{"formula": "Hf2VN3 (hafnium vanadium nitride)", "sg": "P-3m1", "xc": "PBEsol+DMFT", "largest long-lived d-shell local moment in the paramagnetic state [μB]": 1.745, "highest instantaneous on-site magnetic moment of the d electrons [μB]": 2.315}
{"formula": "tetragonal spinel ZnV2O4", "xc": "PBEsol+DMFT", "largest long-lived d-shell local moment in the paramagnetic state [μB]": 1.878, "highest instantaneous on-site magnetic moment of the d electrons [μB]": 2.128}
{"formula": "1T-Li2NiO2(0001)", "case": "9.9 Å thick film", "xc": "PBEsol+DMFT", "largest long-lived d-shell local moment in the paramagnetic state [μB]": 1.890, "highest instantaneous on-site magnetic moment of the d electrons [μB]": 1.918}
{"formula": "MnSnIn4S8 (manganese tin indium sulfide)", "sg": "R3m", "xc": "PBEsol+DMFT", "remark": "not the ground state", "largest long-lived d-shell local moment in the paramagnetic state [μB]": 1.919, "highest instantaneous on-site magnetic moment of the d electrons [μB]": 2.438}
{"formula": "Ta3Nb2N5 (tantalum niobium nitride)", "sg": "P-6m2", "xc": "PBEsol+DMFT", "largest long-lived d-shell local moment in the paramagnetic state [μB]": 0.079, "highest instantaneous on-site magnetic moment of the d electrons [μB]": 1.570}
{"formula": "Fe2B (diiron boride)", "sg": "I4/mcm", "case": "titanium at the iron position, substituted fraction x = 1/16", "xc": "PBEsol+DMFT", "largest long-lived d-shell local moment in the paramagnetic state [μB]": 0.945, "highest instantaneous on-site magnetic moment of the d electrons [μB]": 1.960}
{"formula": "Ba3Mn2WO9 (barium manganese tungsten oxide)", "sg": "P-3m1", "case": "neutral manganese vacancy, 30 atoms/cell", "xc": "PBEsol+DMFT", "largest long-lived d-shell local moment in the paramagnetic state [μB]": 2.988, "highest instantaneous on-site magnetic moment of the d electrons [μB]": 3.179}
{"formula": "A15 Mo3Pt", "case": "lithium at the molybdenum position, substituted fraction x = 1/24", "xc": "PBEsol+DMFT", "largest long-lived d-shell local moment in the paramagnetic state [μB]": 0.169, "highest instantaneous on-site magnetic moment of the d electrons [μB]": 1.812}
{"formula": "Mn3SnN (manganese tin nitride)", "sg": "Pm-3m", "xc": "PBEsol+DMFT", "largest long-lived d-shell local moment in the paramagnetic state [μB]": 1.334, "highest instantaneous on-site magnetic moment of the d electrons [μB]": 2.344}
{"formula": "Dy-Ni-In compound DyNiIn2", "sg": "Cmcm", "case": "(001) facet, 3.7 Å thick film", "xc": "PBEsol+DMFT", "largest long-lived d-shell local moment in the paramagnetic state [μB]": 0.081, "highest instantaneous on-site magnetic moment of the d electrons [μB]": 1.005, "quasi-particle mass in units of the bare band mass": 1.095}
{"formula": "TiNb3S6 (titanium niobium sulfide)", "sg": "P6322", "case": "vanadium at the titanium position, substituted fraction x = 1/4", "xc": "PBEsol+DMFT", "largest long-lived d-shell local moment in the paramagnetic state [μB]": 2.157, "highest instantaneous on-site magnetic moment of the d electrons [μB]": 2.521}
{"formula": "Cu3CoSe4 (copper cobalt selenide)", "sg": "P-43m", "xc": "PBEsol+DMFT", "largest long-lived d-shell local moment in the paramagnetic state [μB]": 0.680, "highest instantaneous on-site magnetic moment of the d electrons [μB]": 1.636, "quasi-particle mass in units of the bare band mass": 1.413}
{"formula": "CrGa2S4", "sg": "P-3m1", "xc": "PBEsol+DMFT", "largest long-lived d-shell local moment in the paramagnetic state [μB]": 3.877, "highest instantaneous on-site magnetic moment of the d electrons [μB]": 4.004}
{"formula": "α-Sr2VO4", "case": "nickel at the vanadium position, substituted fraction x = 1/5", "xc": "PBEsol+DMFT", "largest long-lived d-shell local moment in the paramagnetic state [μB]": 1.786, "highest instantaneous on-site magnetic moment of the d electrons [μB]": 1.851}
{"formula": "SmRuGe (samarium ruthenium germanide)", "sg": "P4/nmm", "xc": "PBEsol+DMFT", "largest long-lived d-shell local moment in the paramagnetic state [μB]": 0.064, "highest instantaneous on-site magnetic moment of the d electrons [μB]": 1.468, "quasi-particle mass in units of the bare band mass": 1.056}
{"formula": "Ru-Co-Al compound Ru2CoAl2", "sg": "I4/mmm", "case": "(001) facet, 14.0 Å thick film", "xc": "PBEsol+DMFT", "largest long-lived d-shell local moment in the paramagnetic state [μB]": 1.515, "highest instantaneous on-site magnetic moment of the d electrons [μB]": 1.886, "quasi-particle mass in units of the bare band mass": 2.948}
{"formula": "Mn-Fe-Ga compound MnFe2Ga3", "sg": "Cmmm", "case": "zinc at the iron position, substituted fraction x = 1/12", "xc": "PBEsol+DMFT", "largest long-lived d-shell local moment in the paramagnetic state [μB]": 2.871, "highest instantaneous on-site magnetic moment of the d electrons [μB]": 3.181}
{"formula": "Cs3MnI5 (cesium manganese iodide)", "sg": "I4/mcm", "case": "sodium at the cesium position (10-fold site), substituted fraction x = 1/12", "xc": "PBEsol+DMFT", "largest long-lived d-shell local moment in the paramagnetic state [μB]": 4.849, "highest instantaneous on-site magnetic moment of the d electrons [μB]": 4.864}
{"formula": "V2Pt2SSe7", "sg": "Pm", "xc": "PBEsol+DMFT", "largest long-lived d-shell local moment in the paramagnetic state [μB]": 1.008, "highest instantaneous on-site magnetic moment of the d electrons [μB]": 1.984}
{"formula": "YCu2O4 (yttrium copper oxide)", "sg": "I41/a", "xc": "PBEsol+DMFT", "largest long-lived d-shell local moment in the paramagnetic state [μB]": 0.324, "highest instantaneous on-site magnetic moment of the d electrons [μB]": 0.863, "quasi-particle mass in units of the bare band mass": 2.095}
{"formula": "CaCr2HfO6 (calcium chromium hafnium oxide)", "sg": "R3", "xc": "PBEsol+DMFT", "largest long-lived d-shell local moment in the paramagnetic state [μB]": 2.908, "highest instantaneous on-site magnetic moment of the d electrons [μB]": 3.049}
{"formula": "CuRh2O4", "sg": "Fd-3m", "xc": "PBEsol+DMFT", "remark": "doubtful: differences from other cells or methods may come from unequal k-meshes, smearings or other settings", "largest long-lived d-shell local moment in the paramagnetic state [μB]": 0.003, "highest instantaneous on-site magnetic moment of the d electrons [μB]": 0.197}
{"formula": "CoPdNi5", "sg": "R3m", "xc": "PBEsol+DMFT", "largest long-lived d-shell local moment in the paramagnetic state [μB]": 1.138, "highest instantaneous on-site magnetic moment of the d electrons [μB]": 1.730, "quasi-particle mass in units of the bare band mass": 2.484}
{"formula": "Ba2TiRuO6 (barium titanium ruthenium oxide)", "sg": "Cmmm", "xc": "PBEsol+DMFT", "largest long-lived d-shell local moment in the paramagnetic state [μB]": 1.294, "highest instantaneous on-site magnetic moment of the d electrons [μB]": 1.886}